Calculated properties

formula & symmetry & case & theory & remark & result & experiment \\
\hline
baddeleyite-type TiO2 & #14 & (010) facet, 4.9 Å thick film & HSE06 & - & calculated VBM–CBM gap 4.43 eV & bulk TiO2 (phase not stated): band gap 3.05 eV (at T above 800 K) \\
CuGa3As2Te2 & #115 & Bi_As defect, on 1 of 8 sublattice sites & PET-OMat-S+D3(BJ) (machine-learned potential) & - & energy of substitution 1.00 eV & - \\
GaAlSb2 & C222 & neutral Al vacancy (site 1 of 2), 24-atom cell, from the pure elements & SCAN+rVV10 & doubtful: it includes the strain energy of another functional's geometry & formation energy 2.58 eV & - \\
Cs2Rb2KNaAs2 & #156 & - & PET-OMat-S (machine-learned potential) & - & V/N 42.3 A^3/atom & - \\
Mg4In3 & P63/m & (0001) surface, 13.2 Å film & HSE06 & doubtful: it includes the strain energy of another functional's geometry & surface energy γ 0.42 J m-2 & - \\
NbRu2Fe & #123 & - & LDA (VWN) & - & N(E) within ~0.2 eV of EF 0.858 states/eV per atom; average Fermi velocity 2.989 10⁵ m/s; spin polarisation in the vicinity of the Fermi level -45.07 %; maximum local spin moment 2.943 μ_B & - \\
Hf2Zr2VSe10 & #12 & two-dimensional (2D) nanosheet, number of layers: 2 & SOGGA & - & magnetic moment 0.07 μ_B/atom & - \\
UCoO4 & #74 & Cr_Co defect, on 1 of 4 sublattice sites & PBEsol+SOC & - & calculated energy of the lowest unoccupied state relative to the highest occupied state 0.000 eV & - \\
Mg2Ge & #189 & (10-10) facet, 12.3 Å thick film & r2SCAN & - & average nearest-neighbor distance ⟨dNN⟩ 2.705 angstrom; z_max − z_min of the slab's atomic positions 10.62 angstrom; minimum atomic pair distance r_min 2.587 angstrom & - \\
AgSe2O5 & P-1 & neutral Se vacancy (site 2 of 2), 32-atom cell & TM & - & total spin magnetic moment of the cell 0.000 μ_B; maximum local spin moment 0.350 μ_B & - \\
BaVAs2O8 & C2/m & (100) surface, 12.3 Å film & HSE12s & - & magnetic moment 0.03 μ_B/atom & - \\
BaMg2Ge2 & #139 & Li_Mg defect, on 1 of 10 sublattice sites & LDA & doubtful: it includes the strain energy of another functional's geometry & energy of substitution -0.08 eV & - \\
GaAlNP & #31 & Mn_Al defect, x_Mn = 25% & r2SCAN & - & total spin magnetic moment of the cell 4 μ_B; maximum local spin moment 3.411 μ_B & - \\
Te4O9 & #148 & Mn_Te defect (4-fold site), on 1 of 8 sublattice sites & r2SCAN+rVV10 & - & calculated widest band gap in the vicinity of the Fermi level 1.996 eV; calculated energy of the lowest unoccupied state relative to the highest occupied state 1.996 eV & - \\
Sr2ScPt4Zn3 & #21 & Cu_Zn defect (5-fold site), on 1 of 9 sublattice sites & r2SCAN & - & lattice constant a 6.013 angstrom; unit cell dimension b 6.016 angstrom; lattice constant c 11.12 angstrom; mean distance between the dopant and its 5 nearest neighbours 2.548 angstrom; volume change per atom -0.295 % & - \\
Ni4AgAl5 & #123 & (101) facet, 11.3 Å thick film & TM & - & workfunction 4.38 eV & - \\
ScAuAg & #107 & (110) facet, 5.0 Å thick film & PET-OMat-S (machine-learned potential) & - & surface energy γ 1.00 J m-2 & - \\
Sc4TiN5 & I4/mmm & (110) surface, 4.4 Å film & optB88-vdW & - & workfunction 2.44 eV & - \\
ZrNi5Si & #123 & - & r2SCAN & - & N(E) within ~0.4 eV of EF 0.322 states/eV per atom & - \\
ferroelectric LiTaO3 & #161 & Ge_Li defect, on 1 of 8 sublattice sites & r2SCAN & doubtful & lattice constant c 13.78 angstrom & - \\
Mg2Au3Ag4 & C2/m & - & r2SCAN & - & E_form -0.28 eV atom⁻¹ & - \\
Na2Nb2Se3S & #156 & S_i^{0} defect, 32-atom supercell, elemental reference states & r2SCAN & - & formation energy 1.86 eV & - \\
Cu4Si2Se5S & Cm & - & PET-OMAD-S (machine-learned potential) & - & V/N 19.6 A^3/atom & - \\
Heusler NbCo2Al & #225 & Ni_Co defect, on 1 of 16 sublattice sites & r2SCAN & - & energy of substitution -0.05 eV & - \\
Ba2MgMoO6 & #225 & - & PBEsol & - & longitudinal sound speed in the polycrystalline material 6.243 km s⁻¹; transverse elastic wave velocity in the polycrystal 3.609 km s⁻¹; Debye temperature (elastic) 506.8 K & - \\
β-Si3N4 & P63/m & Ag substituting for Si, 1 in 18 & PBEsol & - & total spin magnetic moment of the cell 2.905 μ_B; maximum local spin moment 0.581 μ_B & - \\
Rh3PtTe8 & #12 & V_Rh^{0} defect (site 1 of 2), 36-atom supercell, elemental reference states & r2SCAN & doubtful: the cell, or its vacuum, may be too small for this result & formation energy 2.02 eV & - \\
A15 V3Pd & - & Ir_V defect, on 1 of 24 sublattice sites & PBEsol & - & N(E) within ~0.4 eV of EF 1.268 states/eV per atom & - \\
LaSc3Zn4 & #123 & Mg_Sc defect (site 2 of 3), on 1 of 12 sublattice sites & r2SCAN+D3(BJ) & - & energy of substitution 0.30 eV & - \\
MgRuRhSi & #216 & Ge_Si defect, on 1 of 8 sublattice sites & HSE06 & - & N(E) within ~0.4 eV of EF 0.225 states/eV per atom & - \\
NaMn3O6 & C2/m & (010) surface, 12.6 Å film & HSE06 & - & magnetic moment 0.93 μ_B/atom & - \\
ordered InP0.25As0.75 & #31 & - & r2SCAN & doubtful: the gap is so narrow that the bands may be inverted & electron band mass 0.02 m_0 & - \\